Simulation summary

MgSO$_{4}$ (magnesium sulphate) in I$\bar{4}$, (100) facet, t$_{film}$ = 5.2 Å by PET-OMAD-S (machine-learned potential) → surface energy σ 0.3 J/m²
Zr2Co2Sn in P4/mbm, (101) surface, 11.9 Å film by HSEsol (remark: doubtful: it includes the strain energy of another functional's geometry) → surface energy σ 2.1 J/m²
YScAg$_{4}$ in P4/mmm, (101) facet, t$_{film}$ = 10.0 Å by optB86b-vdW (remark: doubtful: it includes the strain energy of another functional's geometry) → surface energy σ 1.6 J/m²
Co2Zn2Ga in P4/mbm, (100) surface, 8.8 Å film by AM05 (remark: doubtful: it includes the strain energy of another functional's geometry) → surface energy σ 2.3 J/m²
Ni$_{3}$Si (trinickel silicide) in I4/mmm, (100) facet, t$_{film}$ = 7.0 Å by r2SCAN+rVV10 → surface energy σ 2.7 J/m²
Ti4AuGaC2 in P-6m2, (11-20) surface, 4.6 Å film by DFT (PBEsol) → surface energy σ 2.4 J/m²
Cs$_{2}$TeI$_{4}$ in I4/mmm, (101) facet, t$_{film}$ = 19.3 Å by DFT (PBEsol) → surface energy σ 0.1 J/m²
Cs$_{2}$HgClBr$_{3}$ in Immm, (100) facet, t$_{film}$ = 13.6 Å by DFT (r2SCAN) → surface energy σ 0.2 J/m²
HfAuCuIn in F-43m, (110) surface, 6.9 Å film by DFT (PBEsol) → surface energy σ 1.4 J/m²
TaNb$_{2}$Ge$_{2}$ in P4/mbm, (100) facet, t$_{film}$ = 10.2 Å by r2SCAN+SOC (remark: doubtful: it includes the strain energy of another functional's geometry) → surface energy σ 2.2 J/m²
Nb$_{8}$Ir in I4/mmm, (100) facet, t$_{film}$ = 9.7 Å by MS1 (remark: doubtful: it includes the strain energy of another functional's geometry) → surface energy σ 2.9 J/m²
RuCoCu$_{2}$Al$_{5}$ in Imm2, (010) facet, t$_{film}$ = 18.5 Å by MS-PBEl (remark: doubtful: it includes the strain energy of another functional's geometry) → surface energy σ 1.3 J/m²